Within DFT-r2SCAN, a tetragonal La5In3(100) slab in I4/mcm (12.7 Å thick film) is found to have a mean NN distance of 3.239 Å, a height difference between the highest and lowest nuclei in the film of 11.45 Å and a separation of the closest pair of atoms of 3.103 Å.

Within DFT (LDA), trigonal SrIrRhO6 in P312 (remark: doubtful: it includes the strain energy of another functional's geometry) is found to have an enthalpy of mixing ΔH_mix from the P-31m end members SrIr2O6 and SrRh2O6 of -31.23 meV atom⁻¹.